{"compound": "rhombohedral PuCaO4 (11-20) surface", "space_group": "R-3m, no. 166", "system": "3.8-Å-thick slab", "method": "DFT (r2SCAN)", "electron affinity [eV]": 3.94}
{"compound": "trigonal Zn3Hg4CdS8", "space_group": "P3m1, no. 156", "system": "aluminum atom occupying a zinc lattice site (AlZn) (site 3 of 3), substitution level 1/9", "method": "DFT-PBEsol", "substitution energy [eV]": 0.00}
{"compound": "tetragonal Zn4Cu4Hf", "space_group": "I4/mmm, no. 139", "method": "PET-OMat-S (machine-learned potential)", "remark": "doubtful: it relaxed to a cell whose proportions differ from the given one's by over 8%", "volume [Å³/atom]": 14.2}
{"compound": "triclinic MoTi5", "space_group": "P-1, no. 2", "method": "hybrid DFT (HSE06)", "density of states within about 0.4 eV of the Fermi level [states/eV per atom]": 0.807}
{"compound": "rhombohedral MoSc2MgO6", "space_group": "R3, no. 146", "system": "neutral scandium antisite on the molybdenum site (ScMo), 40 atoms/cell", "method": "BEEF-vdW", "net spin moment of the cell [μB]": 5.001, "largest spin moment on one atom [μB]": 1.310}
{"compound": "tetragonal FeNi3 (100) surface", "space_group": "P4/nmm, no. 129", "system": "6.1-Å-thick slab", "method": "SOGGA", "work function [eV]": 4.44}
{"compound": "tetragonal La5As4S (110) surface", "space_group": "I4/mmm, no. 139", "system": "12.1-Å-thick slab", "method": "DFT (r2SCAN)", "mean distance to the nearest neighbour [Å]": 2.991, "distance between the film's outermost nuclei [Å]": 9.305, "shortest distance between two atoms [Å]": 2.856}
{"compound": "hexagonal Nb2Ti3Ge3", "space_group": "P6_3/mcm, no. 193", "system": "vanadium atom occupying a titanium lattice site, substitution level 1/12", "method": "DFT (r2SCAN)", "density of states within about 0.4 eV of the Fermi level [states/eV per atom]": 0.645, "spin polarisation near the Fermi level [%]": 6.24, "largest spin moment on one atom [μB]": 1.711}
{"compound": "BiSb2GaSe6", "system": "sheet", "method": "hybrid DFT (HSE06)", "remark": "doubtful", "ionization energy [eV]": 5.68}
{"compound": "monoclinic MoWNb (100) surface", "space_group": "C2/m, no. 12", "system": "7.8-Å-thick slab", "method": "HISS+SOC", "density of states within about 0.2 eV of the Fermi level [states/eV per atom]": 0.640}
{"compound": "Ga3Al2N2As3", "space_group": "Cm", "system": "Hg substituting for Al (next to 2 N), 1 in 8", "method": "PET-OMAD-S+D3(BJ) (machine-learned potential)", "substitution energy [eV]": 2.23}
{"compound": "ScTa2Al4", "space_group": "I4/mmm", "method": "vdW-DF", "density of states within about 0.4 eV of the Fermi level [states/eV per atom]": 0.484}
{"compound": "tetragonal PtCo4Mn3", "space_group": "P-4m2, no. 115", "system": "palladium atom occupying a cobalt lattice site (PdCo) (site 3 of 3), substitution level 1/16", "method": "DFT (r2SCAN)", "remark": "doubtful: the cells may be in different spin or electronic states, so their differences needn't come from the stated change", "lattice constant c [Å]": 7.569, "change in volume per atom [%]": 1.628}
{"compound": "Mn2IrAl", "space_group": "F-43m", "system": "(110) surface, 4.1 Å film", "method": "DFT (r2SCAN)", "calculated band gap [eV]": 0.00}
{"compound": "monoclinic ZnAg4 (100) surface", "space_group": "C2/m, no. 12", "system": "9.5-Å-thick slab", "method": "DFT-PBEsol", "work function [eV]": 4.13}
{"compound": "Cu3Au-type Pt3V", "system": "nickel atom occupying a platinum lattice site (Ni(Pt)), substitution level 1/24", "method": "DFT-PBEsol", "substitution energy [eV]": 0.27}
{"compound": "alpha-Ti3C2Si", "system": "platinum atom occupying a titanium lattice site (PtTi) (3-fold site), substitution level 1/24", "method": "hybrid DFT (HSE06)", "substitution energy [eV]": 3.14}
{"compound": "tetragonal Fe4SrBaSe8", "space_group": "P4/m, no. 83", "method": "DFT (r2SCAN)", "remark": "not the ground state; doubtful: the cell and its end members may not have kept one structure", "energy of mixing from BaFe2Se4 and SrFe2Se4 in the I4/m structure [meV/atom]": -96.67}
{"compound": "cubic GaMn4Hf", "space_group": "F-43m, no. 216", "system": "neutral interstitial carbon atom (C(i)), 24 atoms/cell", "method": "DFT (r2SCAN)", "remark": "doubtful: the cell may not be fully relaxed", "density of states within about 0.4 eV of the Fermi level [states/eV per atom]": 0.923, "spin polarisation near the Fermi level [%]": 11.46, "net spin moment of the cell [μB]": 20.69, "largest spin moment on one atom [μB]": 2.646}
{"compound": "NiRu2Mo", "system": "(100) film, ~8 Å slab cut parallel to {11-20} of the hexagonal parent structure, with Pt occupying the outermost Ni sites", "method": "HSEsol", "calculated band gap [eV]": 0.00}
{"compound": "monoclinic Li2H6S3O", "space_group": "Cm, no. 8", "method": "HSE06+D3", "remark": "doubtful", "hole mass (harmonic mean over directions) [m_e]": 2.573}
{"compound": "hexagonal Pd3Co7", "space_group": "P-6m2, no. 187", "method": "MACE-MPA-0 (machine-learned potential)", "bulk modulus [GPa]": 186}
{"compound": "ScPt5Zn4", "space_group": "P4/mmm", "system": "(110) surface, 8.2 Å film", "method": "hybrid DFT (HSE06)", "remark": "doubtful", "density of states within about 0.2 eV of the Fermi level [states/eV per atom]": 0.372}
{"compound": "Cs4Te3Se3", "space_group": "P1", "method": "DFT (r2SCAN)", "formation energy [eV/atom]": -0.99}
{"compound": "tetragonal Co2LaBP", "space_group": "I4mm, no. 107", "system": "potassium atom occupying a lanthanum lattice site (KLa), substitution level 1/5", "method": "MS-B86bl", "remark": "doubtful: it includes the strain energy of another functional's geometry", "substitution energy [eV]": 2.95}
{"compound": "orthorhombic IrCa2Sr (001) surface", "space_group": "Cmcm, no. 63", "system": "9.2-Å-thick slab", "method": "DFT (r2SCAN)", "surface energy [J/m2]": 0.49}
{"compound": "trigonal K5RbP2 (11-20) surface", "space_group": "P3m1, no. 156", "system": "14.1-Å-thick slab", "method": "r²SCAN+D3(BJ)-ATM", "electron affinity [eV]": 1.90}
{"compound": "NaGeP", "space_group": "R3m", "system": "neutral P vacancy, 48-atom cell", "method": "DFT-PBEsol", "calculated gap between filled and empty levels [eV]": 0.000}
{"compound": "Co2Sn3", "space_group": "P63/mmc", "system": "(0001) surface, 12.6 Å film", "method": "DFT (r2SCAN)", "surface energy [J/m2]": 0.81}
{"compound": "cubic zirconium carbide", "system": "niobium atom occupying a zirconium lattice site (NbZr), substitution level 1/16", "method": "DFT (r2SCAN)", "density of states within about 0.4 eV of the Fermi level [states/eV per atom]": 0.149}
{"compound": "tetragonal AuVTi2", "space_group": "P4/mmm, no. 123", "system": "nickel atom occupying a gold lattice site (Ni(Au)), substitution level 1/8", "method": "DFT-PBEsol", "substitution energy [eV]": 0.47}
{"compound": "KCrS2", "space_group": "P-3m1", "system": "(10-10) surface, 12.4 Å film", "method": "WC+U", "remark": "doubtful: it includes the strain energy of another functional's geometry", "surface energy [J/m2]": 0.52}